Compound & Case & Theory & Remark & Isotropic value of the ⁶⁷Zn hyperfine A tensor [MHz] & Smallest-magnitude ⁶⁷Zn A-tensor principal component [MHz] & ⁶⁷Zn hyperfine principal value (intermediate in magnitude) [MHz] & ⁶⁷Zn HFC tensor principal value of greatest magnitude [MHz] \\
\hline
amorphous InGaZnO4 (cooled at 270 K/ps) & Zn atom (neighbours O at 1.90, 2.01 and 2.06 Å; nearest metal Ga at 2.78 Å; 1.9 Å from the defect) at an O vacancy (charge +1; the missing O was bonded to 1 In and 3 Zn; nearest metals In at 1.6 Å, Zn at 1.9 Å, Zn at 2.3 Å, Zn at 2.4 Å and Ga at 3.6 Å) & r2SCAN & not checked against measurements; a learned potential made the glass; the isotropic part lacks core polarization; this form is never the stable one in HSE06 & 140 & 132 & 135 & 153 \\
a-InGaZnO (In:Ga:Zn = 5:1:6) & Zn atom (neighbours O at 1.94, 1.97 and 2.07 Å; H at 1.67 Å; nearest metal Zn at 2.65 Å; 1.67 Å from the defect) at interstitial H (charge 0; as H on metal; nearest metals Zn at 1.7 Å, Zn at 1.7 Å, In at 3.0 Å, Ga at 3.3 Å and Zn at 3.7 Å) & LAK on r2SCAN geometries & a learned potential made the glass; the structure isn't a minimum in HSE06; the isotropic part lacks core polarization; this form is never the stable one in HSE06 & 4.5 & 2.9 & -10.3 & 21.1 \\
amorphous gallium zinc oxide with an atomic Ga:Zn ratio of 1:5 & Zn atom (neighbours O at 1.91, 1.94, 1.96 and 2.04 Å; nearest metal Zn at 3.13 Å; 2.82 Å from the defect) at an O vacancy holding two H (charge +1; as two H on metals; the missing O was bonded to 2 Ga and 1 Zn; nearest metals Ga at 1.7 Å, Zn at 1.8 Å, Ga at 2.9 Å, Zn at 3.5 Å and Zn at 3.5 Å) & r2SCAN & a learned potential made the glass; the isotropic part lacks core polarization; this form is never the stable one in HSE06 & -5.6 & -5.4 & -5.6 & -5.7 \\
amorphous indium zinc oxide with an atomic In:Zn ratio of 1:2 & Zn atom (neighbours O at 1.94, 1.99, 2.06 and 2.24 Å; H at 1.66 Å; nearest metal Zn at 2.76 Å; 1.66 Å from the defect) at interstitial H (charge 0; as H on metal; nearest metals Zn at 1.7 Å, Zn at 1.8 Å, In at 2.8 Å, Zn at 2.9 Å and Zn at 3.3 Å) & LAK on r2SCAN geometries & a learned potential made the glass; the structure isn't a minimum in HSE06; the isotropic part lacks core polarization; this form is never the stable one in HSE06 & -17.6 & -4.6 & -16.5 & -31.8 \\
amorphous gallium zinc oxide with an atomic Ga:Zn ratio of 1:1 & Zn atom (neighbours O at 1.93, 1.95, 1.95 and 2.11 Å; nearest metal Zn at 2.75 Å; 3.79 Å from the defect) at an O vacancy (charge +1; the missing O was bonded to 1 Ga and 2 Zn; nearest metals Ga at 1.6 Å, Zn at 1.8 Å, Zn at 2.3 Å, Ga at 3.1 Å and Ga at 3.5 Å) & HSE06 on r2SCAN geometries & not checked against measurements; a learned potential made the glass; the isotropic part lacks core polarization; this form is never the stable one in HSE06 & -3.9 & -3.6 & -3.9 & -4.1 \\
amorphous gallium zinc oxide with an atomic Ga:Zn ratio of 2:1 & Zn atom (neighbours O at 1.90, 1.90 and 1.95 Å; nearest metal Zn at 2.99 Å; 2.35 Å from the defect) at an O vacancy (charge +1; the missing O was bonded to 2 Ga and 1 Zn; nearest metals Ga at 1.8 Å, Zn at 2.4 Å, Ga at 3.0 Å, Ga at 3.1 Å and Ga at 3.2 Å) & r2SCAN & not checked against measurements; a learned potential made the glass; the isotropic part lacks core polarization; this form is never the stable one in HSE06 & 6.7 & 5.2 & 6.0 & 8.9 \\
amorphous In-Zn oxide (In:Zn = 1:5) & Zn atom (neighbours O at 1.96, 1.97, 2.06 and 2.31 Å; H at 1.73 Å; nearest metal Zn at 2.67 Å; 1.73 Å from the defect) at interstitial H (charge 0; as H on metal; nearest metals Zn at 1.7 Å, Zn at 1.7 Å, Zn at 2.6 Å, Zn at 2.8 Å and Zn at 2.9 Å) & r2SCAN & a learned potential made the glass; the isotropic part lacks core polarization; this form is never the stable one in HSE06 & -29.9 & -14.8 & -33.8 & -41.1 \\
a-InGaZnO (In:Ga:Zn = 1:3:6) & Zn atom (neighbours O at 1.92, 1.97 and 1.98 Å; nearest metal Zn at 2.99 Å; 1.75 Å from the defect) at an O vacancy (charge +1; the missing O was bonded to 1 Ga and 2 Zn; nearest metals Zn at 1.8 Å, Ga at 1.8 Å, Ga at 2.8 Å, Zn at 2.9 Å and Zn at 3.4 Å) & HSE06 on r2SCAN geometries & not checked against measurements; a learned potential made the glass; it may ionize in a larger cell; the isotropic part lacks core polarization; this form is never the stable one in HSE06 & 249 & 241 & 241 & 266 \\
amorphous gallium zinc oxide with an atomic Ga:Zn ratio of 1:2 & Zn atom (neighbours O at 1.90, 1.94 and 1.96 Å; nearest metal Ga at 2.97 Å; 3.85 Å from the defect) at an O vacancy (charge +1; the missing O was bonded to 1 Ga and 3 Zn; nearest metals Ga at 2.0 Å, Zn at 2.1 Å, Zn at 2.3 Å, Zn at 2.4 Å and Zn at 3.5 Å) & r2SCAN & not checked against measurements; a learned potential made the glass; the isotropic part lacks core polarization; this form is never the stable one in HSE06 & 19.1 & 18.5 & 18.8 & 20.0 \\
amorphous indium zinc oxide with an atomic In:Zn ratio of 1:3 & Zn atom (neighbours O at 1.97, 2.02, 2.03 and 2.03 Å; nearest metal Zn at 2.69 Å; 5.11 Å from the defect) at an O vacancy (charge +1; the missing O was bonded to 1 In and 3 Zn; nearest metals Zn at 1.9 Å, Zn at 2.0 Å, Zn at 2.1 Å, In at 2.2 Å and Zn at 3.1 Å) & HSE06 on r2SCAN geometries & not checked against measurements; a learned potential made the glass; it may ionize in a larger cell; the isotropic part lacks core polarization; this form is never the stable one in HSE06 & 9.7 & 9.3 & 9.4 & 10.5 \\
a-InGaZnO (In:Ga:Zn = 1:1:2) & Zn atom (neighbours O at 1.92, 1.97, 2.05 and 2.05 Å; H at 1.70 Å; nearest metal In at 2.91 Å; 1.7 Å from the defect) at interstitial H (charge 0; as H on metal; nearest metals Zn at 1.7 Å, Ga at 2.0 Å, Zn at 2.3 Å, Ga at 2.5 Å and Ga at 3.4 Å) & LAK on r2SCAN geometries & a learned potential made the glass; the structure isn't a minimum in HSE06; the isotropic part lacks core polarization; this form is never the stable one in HSE06 & -46.5 & -30.1 & -44.2 & -65.2 \\
a-InGaZnO (In:Ga:Zn = 1:1:4) & Zn atom (neighbours O at 1.94, 1.95 and 1.95 Å; nearest metal Zn at 2.74 Å; 2.08 Å from the defect) at an O vacancy (charge +1; the missing O was bonded to 4 Zn; nearest metals Zn at 2.0 Å, Zn at 2.1 Å, Zn at 2.2 Å, Zn at 3.2 Å and Zn at 3.3 Å) & HSE06 on r2SCAN geometries & not checked against measurements; a learned potential made the glass; the isotropic part lacks core polarization; this form is never the stable one in HSE06 & 177 & 167 & 169 & 195 \\
a-InGaZnO (In:Ga:Zn = 1:4:1) & Zn atom (neighbours O at 1.92, 1.98, 2.02 and 2.04 Å; nearest metal Ga at 2.89 Å; 4.64 Å from the defect) at an O vacancy holding two H (charge +1; as H2; the missing O was bonded to 3 Ga; nearest metals Ga at 1.9 Å, Ga at 2.4 Å, Ga at 2.8 Å, Ga at 3.0 Å and Ga at 3.2 Å) & r2SCAN & not checked against measurements; a learned potential made the glass; the isotropic part lacks core polarization; this form is never the stable one in HSE06 & 10.6 & 10.1 & 10.5 & 11.3 \\